[r2SCAN+rVV10] (101) surface of α-cristobalite SiO2 with a single-silanol density of 4.9 nm⁻², O atom (in C2H7HfO3; bonded to C and Hf; accepting an H bond from O; one of 2 alike) of the adsorbed product of the step O-Hf(OMe)3* + H2O → O-Hf(OH)(OMe)2* + MeOH (earlier: Hf(OMe)4 monomer binds at O-H and loses OMe as MeOH), coverage 0.61 per nm² (remark: the product may have lower forms): r(O-C) = 1.41 Å, r(O-Hf) = 1.97 Å, H-to-acceptor distance in the hydrogen bond received from oxygen = 1.78 Å, perpendicular height above the outermost heavy atom of the adsorbate-free substrate = 1.3 Å
[r²SCAN] ZnO (wurtzite), Mg content 16.7% of cation sites, stress-free, one quasi-random Zn40Mg8O48 cell (remark: not checked against measurements): open-circuit LA velocity along c, vL^D = 6.65 km s⁻¹
[PBE0-D3(BJ)//ωB97X-D3(BJ)] dissociative (e,2e) reaction of gas-phase SiHFCl2 leading to neutral SiFCl2 and the H⁺ ion (remark: not checked against measurements): minimum energy thermochemically required for the reaction at 0 K = 17.43 eV
[harmonic transition-state theory on rev-vdW-DF2] reaction Si(CH3)3(N(C(CH3)(NCH3))(CH3))* → Si(CH3)2(N(C(CH3)(NCH3))(CH3))* + CH3* on Ir(111) (remark: this method missed its lab check on barriers): log10 of the forward rate coefficient in s⁻¹ at 200 °C = 5.5, log10 of the forward rate coefficient in s⁻¹ at 300 °C = 6.6, log10 of the forward rate coefficient in s⁻¹ at 400 °C = 7.4, log10(k_rev/s⁻¹) at 300 °C, per site at unit coverages = -4.3, log10 of the reactive sticking coefficient at 300 °C = 0.0